Simulation summary

Q: What does r²SCAN give for monoclinic NaMoO3F in P21/m, No. 11?
A: The shear modulus μ is 26 GPa and the modulus of elasticity is 67 GPa.

Task: estimate the HSE06 result for SrAlSnN3 in Pmc21.
Answer: atomic volume 14.8 Å³ per atom

Q: What does HSE06 give for tetragonal ZnBeGe2N4 in I-4, No. 82?
A: The theoretical electronic band gap is 3.83 eV.

Q: What does r2SCAN+rVV10 give for the (111) surface of HfNiGe in F-43m (no spin)?
A: The γ_surf is 2.40 J/m^2.

Q: What does RPBE give for the (001) surface of ε-Ag3Sn in Pmmn, No. 59?
A: The work function is 4.13 eV.

Task: estimate the r²SCAN result for Heusler Co2TiSi.
Answer: rms Fermi velocity 4.48 10⁵ m/s, unscreened plasma frequency along a 2.99 eV, ω_p,b 2.99 eV and ω_p,c 2.99 eV

Task: estimate the r²SCAN result for cubic ReIrSi2 (rhenium iridium silicide) in Fm-3m, No. 225.
Answer: shear modulus μ 138 GPa and modulus of elasticity 358 GPa

Q: What does r²SCAN give for tetragonal KGaPo2 in I4/mcm, No. 140?
A: The atomic volume is 35.0 Å³ per atom.

Q: What does r²SCAN give for the (010) surface of SrNb2Se4 in Pbcm (remark: may be polar)?
A: The γ_surf is 1.00 J/m^2.

Task: estimate the r²SCAN result for orthorhombic LuPtAl intermetallic in Pnma, No. 62.
Answer: mass density 11.75 g/cm3, ΔE vs. competing phases -84 meV atom⁻¹, crystal binding energy relative to isolated atoms 5.79 eV/atom and density of states at the Fermi level 0.39 per eV per atom

Q: What does r²SCAN give for Ac3AlTe6 in Cmc21?
A: The bulk elastic modulus is 36 GPa.

Task: estimate the PBEsol result for the (010) surface of orthorhombic PdPtTlIn intermetallic in Cmcm, No. 63.
Answer: γ_surf 0.57 J/m^2

Q: What does r2SCAN+rVV10 give for hexagonal Rh3InBi2 intermetallic in P6/mmm, No. 191?
A: The formation energy from the elements is -0.17 eV/atom.

Q: What does r2SCAN, of the electrons alone, at long wavelengths give for defect chalcopyrite ZnGa2S4 in I-4, No. 82?
A: The optical index n is 2.345 and the birefringence Δn is 0.022.

Task: estimate the r2SCAN+rVV10 result for FeB-type LaSi.
Answer: shear modulus μ 42 GPa and modulus of elasticity 106 GPa

Q: What does r²SCAN give for the (31-4) surface of monoclinic Al2TiO5 (aluminum titanium oxide) in C2/c, No. 15?
A: The γ_surf is 1.27 J/m^2.

Q: What does r2SCAN+rVV10 give for tetragonal Sr3Sc2O5Te in P4/mmm, No. 123?
A: The mass density is 4.94 g/cm3, the ΔE vs. competing phases is 13 meV atom⁻¹ and the crystal binding energy relative to isolated atoms is 6.09 eV/atom.

Q: What does the study of a defect (r2SCAN+rVV10, against HSE06's band edges) give for a hydrogen interstitial in monoclinic Cd2RuCl6 (cadmium ruthenium chloride) in C2/m, No. 12?
A: The formation energy of the defect with the Fermi level at mid-gap, under growth conditions that favour it is 1.86 eV.

Q: What does r²SCAN give for hexagonal Ti5PbC4 (titanium lead carbide) in P63/mmc, No. 194?
A: The bulk elastic modulus is 187 GPa.

Q: What does PBEsol give for triclinic CrSn6Ge6Te13 in P1, No. 1?
A: The net magnetic moment μ is 0.15 μB per atom.

Task: estimate the r²SCAN result for orthorhombic CsSc3HfGeN3 in Cmcm, No. 63 (remark: the magnetic order is undecided).
Answer: largest atomic magnetic moment 0.05 Bohr magnetons, μ_0M 0.03 T, magnitude of the spin polarisation of the Fermi-level density of states 12 % and magnetic energy difference ΔE = E_other − E_FM (lowest-energy other order) 1 meV per magnetic atom

Task: estimate the r²SCAN result for rhombohedral Be2TiO4 (beryllium titanium oxide) in R-3, No. 148.
Answer: net magnetic moment μ 0.00 μB per atom

Task: estimate the r²SCAN result for LaMgSi in Pnma.
Answer: formation energy from the elements -0.57 eV/atom

Task: estimate the HSE06 result for tetragonal Ag2CuPS4 in P-42m, No. 111.
Answer: formation energy from the elements -0.26 eV/atom

Q: What does r2SCAN+rVV10 give for rhombohedral Ac3N2 (actinium nitride) in R-3m, No. 166?
A: The net magnetic moment μ is 0.00 μB per atom.

Q: What does r²SCAN give for the (100) surface of cubic Fe7Co intermetallic in Im-3m, No. 229?
A: The γ_surf is 2.54 J/m^2.

Task: estimate the r²SCAN result for MgZn4S5 in P3m1.
Answer: atomic volume 20.2 Å³ per atom

Q: What does r2SCAN+rVV10 give for schiavinatoite (NbBO4)?
A: The shear modulus μ is 160 GPa and the modulus of elasticity is 405 GPa.

Task: estimate the r2SCAN+U, with Gd³⁺ and U = 5 eV result for trigonal Li6Gd2UN6 (lithium gadolinium uranium nitride) in P-31m, No. 162 (U: 5, valence: 3) (remark: with that U on Gd alone).
Answer: highest filled 4f level in r2SCAN+U -5.9 eV and energy position of the first unoccupied 4f state from r²SCAN+U 5.7 eV

Q: What does PBEsol give for monoclinic Sr2Th3Hf5N10 (strontium thorium hafnium nitride) in C2/m, No. 12?
A: The formation energy from the elements is -1.66 eV/atom.

Task: estimate the r²SCAN result for tetragonal MnFeSn4 intermetallic in P4/m, No. 83.
Answer: atomic volume 20.2 Å³ per atom

Q: What does DD-RSH-CAM with spin-orbit coupling give for orthorhombic Rb3NbTeS3 in Pnma, No. 62?
A: The theoretical DD-RSH-CAM minimum direct gap minus fundamental gap is 0.02 eV.